Crystal & Symmetry & Method & Shear modulus of elasticity [GPa] & Young's modulus (Y) [GPa] \\
\hline
tetragonal intermetallic MnFe & P4/mmm, No. 123 & r2SCAN & 67 & 170 \\